Relaxed structures from a DFT study of the aqueous oxidation of the Si-Si bond of SiH(OSiH3)2-SiH3 (a cluster model of silicon's native oxide) by peracetic acid with HF; 3 further explicit waters, its parts already together, multistep oxidation

They can include metastable forms and fragments. Learned potentials proposed many of the starting structures.

The reactants' complex (2 C, 1 F, 21 H, 8 O and 4 Si atoms, singlet), relaxed in B3LYP-D4 in a continuum of water:
36
pbc="F F F"
Si -2.125 -0.095 1.144
O -0.825 0.881 0.886
Si -0.143 2.289 0.431
O 1.229 1.9 -0.418
Si 2.809 2.414 -0.526
Si -1.575 3.516 -0.965
O 1.321 -2.413 -0.204
O 1.08 -1.815 1.076
C 2.048 -0.936 1.41
C 1.767 -0.337 2.756
O 3.003 -0.697 0.704
F -1.705 -0.439 -2.297
O -0.605 -4.113 -0.39
O 0.671 -0.383 -1.964
O -2.609 -2.972 -1.822
H -2.413 -0.123 2.598
H -3.303 0.444 0.422
H -1.816 -1.459 0.675
H 0.285 3.033 1.642
H 3.521 1.47 -1.41
H 3.416 2.452 0.823
H 2.832 3.774 -1.115
H -2.853 3.814 -0.267
H -1.867 2.745 -2.201
H -0.923 4.799 -1.339
H 0.543 -3.08 -0.243
H 2.537 -0.697 3.456
H 0.772 -0.606 3.13
H 1.863 0.755 2.678
H -3.425 -2.902 -1.303
H -1.368 -3.702 -0.88
H -0.959 -4.357 0.479
H 0.927 -1.133 -1.376
H 0.908 0.427 -1.462
H -2.335 -2.043 -1.986
H -0.683 -0.407 -2.142

The products' complex (2 C, 1 F, 21 H, 8 O and 4 Si atoms, singlet), relaxed in B3LYP-D4 in a continuum of water:
36
pbc="F F F"
Si -0.551 3.988 -0.951
O -1.231 2.53 -1.306
Si -1.814 1.058 -0.959
O -2.011 0.846 0.628
Si -2.378 1.248 2.181
Si 0.554 -0.097 -2.541
O -0.727 -0.064 -1.47
O 1.858 -0.536 0.4
C 1.416 0.251 1.233
C 1.777 1.705 1.263
O 0.595 -0.117 2.201
F -0.408 -2.479 1.977
O 0.465 -4.247 -1.361
O 2.483 -3.21 0.132
O -1.209 -2.554 -0.236
H -0.688 4.259 0.499
H 0.881 3.96 -1.327
H -1.256 5.031 -1.73
H -3.084 0.856 -1.664
H -1.409 2.244 2.69
H -2.348 0.023 3.008
H -3.741 1.833 2.214
H 1.513 0.981 -2.223
H 0.023 0.107 -3.911
H 1.181 -1.428 -2.438
H 0.308 -1.074 2.112
H 2.573 1.847 2.013
H 2.154 2.023 0.284
H 0.917 2.315 1.57
H 1.261 -3.919 -0.865
H -0.788 -2.516 0.938
H 0.644 -4.046 -2.292
H 2.513 -3.644 0.998
H 2.197 -2.286 0.319
H -1.044 -1.68 -0.654
H -0.626 -3.208 -0.733

An intermediate (2 C, 1 F, 21 H, 8 O and 4 Si atoms, singlet), relaxed in B3LYP-D4 in a continuum of water:
36
pbc="F F F"
Si 3.087 -0.792 -1.2
O 1.514 -0.471 -0.739
Si 1.046 0.568 0.534
O 2.634 1.297 0.601
Si 3.761 1.722 1.699
Si 0.022 2.596 -0.052
O -0.653 -0.393 0.339
O -1.459 0.002 1.453
C -2.746 0.209 1.145
C -3.528 0.625 2.353
O -3.208 0.077 0.024
F -0.761 -3.601 -1.85
O -0.681 -2.993 0.422
O -0.124 -1.248 -2.615
O -2.114 0.262 -2.459
H 2.969 -1.917 -2.16
H 3.716 0.356 -1.889
H 3.91 -1.226 -0.049
H 1.082 0.043 1.922
H 3.588 3.138 2.122
H 3.681 0.864 2.913
H 5.112 1.575 1.099
H 0.482 2.975 -1.42
H 0.46 3.688 0.863
H -1.466 2.606 -0.072
H -1.489 -3.251 0.894
H -2.93 0.574 3.27
H -3.874 1.658 2.192
H -4.414 -0.021 2.437
H -0.749 -3.355 -0.771
H -0.981 -0.64 -2.577
H -0.66 -1.977 0.42
H -0.396 -2.194 -2.397
H 0.482 -0.942 -1.863
H -2.468 0.172 -1.539
H -2.844 0.016 -3.049
